Computed values

Calculations on single-layer PtSe2 stacked on polar single-layer Ga2Se3 with the α-In2Se3 structure (1×1 PtSe2 on the tetrahedral side of a 1×1 polar layer strained to match, P toward PtSe2) with optB86b-vdW (remark: not checked against measurements) yield a valence band maximum with respect to the top-surface vacuum level of -5.024 eV and a conduction band minimum relative to the top vacuum level of -4.462 eV.
With ωB97M-V/SMD//B3LYP-D4, we obtain for the aqueous cleavage of the Si-O bond of Si(CH2Cl)(OH)2-OSiH3 (a cluster model of a low-k film or a silane's monolayer) by HF (1 M etchant, 3 more waters treated explicitly, associative channel) (remark: this method missed its lab check; the change with temperature is unreliable) an overall free-energy barrier ΔG‡ (80 °C, largest climb from the reactants or any earlier minimum) of 65.8 kJ/mol and a log10 k (Eyring, per bond, k in s⁻¹, 80 °C, 1 M etchant) of 3.1.
Calculations on the gas-phase dissociation AgMe → Ag + CH3 with B2GP-PLYP-D3(BJ)//ωB97X-D3(BJ) (remark: not checked against measurements) yield a bond dissociation energy D_0 of 1.78 eV.
Calculations on an O vacancy in amorphous In-Ga-Zn oxide (In:Ga:Zn = 3:1:1) (mean over sites) with r2SCAN (remark: a learned potential made the glass; probably too shallow; leaves out levels buried in the valence band, so may be too shallow; some of its traps are shallow in r2SCAN, and may ionise in a larger cell) yield a filled Kohn-Sham defect level relative to the conduction band minimum, charge 0 of -0.48 eV.
With r²SCAN+rVV10, we obtain for the etch step (*O)3Si(OH) + HF(g) → (*O)3SiF + H2O(g) (HF replacing OH, with a neighbouring group of the surface as the proton's relay) on amorphous SiO2 with 4.1 OH per nm² (at a site where one Si atom starts bonded to O at 1.59, O at 1.61, O at 1.64, O at 1.65 Å, 1.45 nm² cell) (remark: one patch of a glass that a learned potential made; one site of one small amorphous model; the surface is metastable, as it has a lower form) a zero-point energy correction to the activation barrier, relative to the adsorbed state of -0.03 eV, a zero-point energy correction to the transition-state energy, relative to the separated reactants of 0.04 eV, a zero-point vibrational energy correction to the adsorption energy before reaction of 0.07 eV and a reaction ZPE change, ΔZPE_rxn (separated products minus separated reactants) of -0.01 eV.
Calculations on the isolated neutral Br–Rh diatomic system (lowest state found, E(AB) − E(A) − E(B)) with scalar-relativistic Hartree-Fock (remark: not checked against measurements) yield a V(r = 0.9 Å) of 294.2 eV, a V(r = 1 Å) of 183.6 eV, a V(r = 1.1 Å) of 114.7 eV, a V(r = 1.2 Å) of 72.59 eV, a V(r = 1.3 Å) of 46.19 eV and a V(r = 1.4 Å) of 29.48 eV.
With ωB97M-V//ωB97X-D3(BJ), we obtain for the gas-phase dissociative electron attachment e⁻ + WCp(CO)2(NO) → WCp(CO)(NO)⁻ + CO (remark: not checked against measurements; far from the other functionals) a reaction threshold energy from thermochemistry at 0 K of 0.88 eV.
Calculations on F-43m InP containing 6.1×10²⁰ cm⁻³ of C_P defects (3.12% of P sites) (regular array of uncharged dopant atoms, r2SCAN+rVV10-optimized cell of the undoped host, spin-orbit effects omitted) with r2SCAN (remark: not checked against measurements) yield a scattering potential of the dopant for valence band holes (product of cell volume and r.m.s. matrix element, wave vector change 0.53 Å⁻¹, 0.23 eV from the band edge) of 31 eV Å³.